{"compound": "reaction Ir(MeCp)(chd)* → Ir(MeCp)* + chd* on Ir(211) precovered with 7.7 O per nm²", "system": "1.82 nm² cell, chd: 1,3-cyclohexadiene", "method": "rev-vdW-DF2", "remark": "this method missed its lab check on clean surfaces' barriers; an adsorbate's ring lies on the surface, and has nearly left its metal; an adsorbed state may be short-lived; the barrier may be far too high, as the path may not begin at the reactant's lowest pose; DFT didn't follow the whole path", "activation energy from the adsorbed reactant [eV]": 0.97}
{"compound": "adsorbed CH3CH → adsorbed CH3C + adsorbed H on η2-CuAl(001) with Al/Cu termination, lattice axes labelled so that b < c < a", "method": "optB88-vdW//rev-vdW-DF2", "remark": "the same calculation in rev-vdW-DF2 missed its lab check", "activation energy from the adsorbed reactant [eV]": 1.76}
{"compound": "decomposition of AlH(CH3)2* to AlH(CH3)* + CH3* on PF3-covered Al/Rh-terminated RhAl(110) at 3.0 PF3/nm²", "system": "supercell area of 1.01 nm²", "method": "r2SCAN+rVV10//rev-vdW-DF2", "remark": "the same calculation in rev-vdW-DF2 missed its lab check on clean surfaces' barriers; the layer rearranges into a higher form than its reference, and a lower one may exist", "activation energy from the adsorbed reactant [eV]": 0.16, "apparent activation energy relative to the gas-phase reactant [eV]": -2.36}
{"compound": "Al(CH3)2Cl(ads) → Al(CH3)2(ads) + Cl(ads) on Al-terminated Ni2Al3(10-11)", "method": "r2SCAN+rVV10//rev-vdW-DF2", "remark": "the same calculation in rev-vdW-DF2 missed its lab check", "activation energy from the adsorbed reactant [eV]": 0.26, "apparent activation energy relative to the gas-phase reactant [eV]": -1.58}
{"compound": "reaction MoH2(EtCp)2* → MoH(EtCp)2* + H* on Mo(110) precovered with 9.1 H per nm²", "system": "supercell area of 1.75 nm²", "method": "RPBE//rev-vdW-DF2", "remark": "an adsorbate's ring lies on the surface, and has nearly left its metal", "activation energy from the adsorbed reactant [eV]": 0.29}
{"compound": "reaction Ru(Me-amd)2(CO)2* → Ru(Me-amd)(CO)2* + Me-amd* on Ru(0001) precovered with 10.1 H per nm²", "system": "1.59 nm² cell, Me-amd: N,N'-dimethylacetamidinate", "method": "r2SCAN+rVV10//rev-vdW-DF2", "remark": "the same calculation in rev-vdW-DF2 missed its lab check on clean surfaces' barriers; the search may have missed a lower arrangement of the layer", "activation energy from the adsorbed reactant [eV]": 0.46, "apparent activation energy relative to the gas-phase reactant [eV]": -3.93}
{"compound": "the reaction SiHCl3* → SiCl3* + H* on Si-terminated ZrSi2(021) (axes c < a < b)", "method": "optB88-vdW//rev-vdW-DF2", "remark": "the same calculation in rev-vdW-DF2 missed its lab check", "activation energy from the adsorbed reactant [eV]": 0.20, "apparent activation energy relative to the gas-phase reactant [eV]": -0.26}
{"compound": "CuCl* → Cu* + Cl* on θ-CuAl2(001) (Al-terminated) with 6.2 C2H5/nm² preadsorbed", "system": "supercell area of 1.46 nm²", "method": "rev-vdW-DF2", "remark": "this method missed its lab check on clean surfaces' barriers; the surface itself rearranges; the layer has a lower arrangement that the search missed", "activation energy from the adsorbed reactant [eV]": 0.58}
{"compound": "WOCl4* dissociation to WOCl3* + Cl* over Si-precovered, Si-terminated tetragonal WSi2(112) (14.5 adatoms/nm²)", "system": "supercell area of 1.24 nm²", "method": "optB88-vdW//rev-vdW-DF2", "remark": "the same calculation in rev-vdW-DF2 missed its lab check on clean surfaces' barriers; the surface itself rearranges; the layer rearranges into a lower form than its reference; the search may have missed a lower arrangement of the layer; the barrier may be too low, as DFT didn't follow the whole path", "activation energy from the adsorbed reactant [eV]": 0.04, "reverse activation barrier from the separately adsorbed products [eV]": 1.39}
{"compound": "the reaction (Cp)* → cyclo[CCHCHCHCH]* + H* on Si-terminated hexagonal MoSi2(10-11)", "method": "RPBE//rev-vdW-DF2", "activation energy from the adsorbed reactant [eV]": 1.52}
{"compound": "SiH3Cl* → SiH3* + Cl* on a RuSi(110) slab (CsCl type, Ru/Si-terminated) with a preadsorbed Cl coverage of 7.2 nm⁻²", "system": "supercell area of 0.97 nm²", "method": "optB88-vdW//rev-vdW-DF2", "remark": "the same calculation in rev-vdW-DF2 missed its lab check on clean surfaces' barriers; the layer rearranges into a higher form than its reference, and a lower one may exist; the saddle has no imaginary mode on a rigid slab; the surface itself rearranges", "activation energy from the adsorbed reactant [eV]": 0.87}
{"compound": "carbon-depositing step CCHCHC* → CHCHC* + C* on the (100) face of rhodium", "method": "r2SCAN+rVV10//rev-vdW-DF2", "remark": "the same calculation in rev-vdW-DF2 missed its lab check", "activation energy from the adsorbed reactant [eV]": 1.30}